Task: estimate the DFT-r2SCAN result for a neutral vacancy on the oxygen sublattice (VO) in CdO (cadmium oxide) (Pm-3n) (24-atom supercell).
Answer: avg. 1NN radial relaxation around the defect (+ outward, − inward) -0.209 Å and max. displacement of host atoms 0.217 Å

Q: What does DFT-r2SCAN give for a neutral vacancy on the strontium sublattice (VSr) in strontium platinum germanide SrPt4Ge2 (P42/mnm) (28-atom supercell)?
A: The avg. 1NN radial relaxation around the defect (+ outward, − inward) is -0.035 Å and the max. displacement of host atoms is 0.301 Å.

Q: What does DFT-r2SCAN give for a neutral Pd vacancy in Nb3Pd (Pm-3n) (32-atom cell)?
A: The avg. 1NN radial relaxation around the defect (+ outward, − inward) is -0.045 Å and the max. displacement of host atoms is 0.054 Å.

Task: estimate the DFT-r2SCAN result for neutral antisite iron on the platinum sublattice (FePt) in FePt2Ni intermetallic (P4/mmm) (32-atom supercell).
Answer: avg. 1NN radial relaxation around the defect (+ outward, − inward) -0.034 Å and max. displacement of host atoms 0.048 Å

Q: What does DFT-r2SCAN give for a neutral Cs vacancy in Cs2MoCl4I2 (I4/mmm) (36-atom cell)?
A: The avg. 1NN radial relaxation around the defect (+ outward, − inward) is 0.048 Å and the max. displacement of host atoms is 0.106 Å.

Q: What does DFT-PBEsol give for neutral antisite antimony on the selenium sublattice (SbSe) in Sb2SeTe2 (Pnma) (40-atom supercell)?
A: The avg. 1NN radial relaxation around the defect (+ outward, − inward) is 0.081 Å and the max. displacement of host atoms is 0.171 Å.

Task: estimate the DFT-r2SCAN result for a neutral vacancy on the copper sublattice (VCu) (next to 4 Cu and 6 Sn) in AuCu5Sn4 intermetallic (P1) (30-atom supercell).
Answer: avg. 1NN radial relaxation around the defect (+ outward, − inward) -0.014 Å and max. displacement of host atoms 0.394 Å

Q: What does DFT-r2SCAN give for a neutral Ti-on-Sr antisite in Sr4TaTi3O12 (Im-3m) (40-atom cell)?
A: The avg. 1NN radial relaxation around the defect (+ outward, − inward) is -0.043 Å and the max. displacement of host atoms is 0.075 Å.

Q: What does DFT-PBEsol give for a neutral vacancy on the indium sublattice (VIn) in indium tin selenide InSn2Se4 (I-42d) (28-atom supercell)?
A: The avg. 1NN radial relaxation around the defect (+ outward, − inward) is 0.362 Å and the max. displacement of host atoms is 0.476 Å.

Q: What does r2SCAN+rVV10 give for a neutral vacancy on the sulfur sublattice (VS) (site 5 of 5) in W2Nb2S5Se3 (Cm) (24-atom supercell)?
A: The avg. 1NN radial relaxation around the defect (+ outward, − inward) is 0.184 Å and the max. displacement of host atoms is 0.422 Å.

Q: What does DFT-r2SCAN give for neutral antisite tantalum on the molybdenum sublattice (TaMo) in Ta3Mo intermetallic (I4/mmm) (32-atom supercell)?
A: The avg. 1NN radial relaxation around the defect (+ outward, − inward) is 0.037 Å and the max. displacement of host atoms is 0.040 Å.

Q: What does DFT-r2SCAN give for a neutral vacancy on the tellurium sublattice (VTe) (next to 4 Zn) in magnesium zinc telluride MgZn2Te3 (I-4m2) (30-atom supercell)?
A: The avg. 1NN radial relaxation around the defect (+ outward, − inward) is -0.036 Å and the max. displacement of host atoms is 1.199 Å.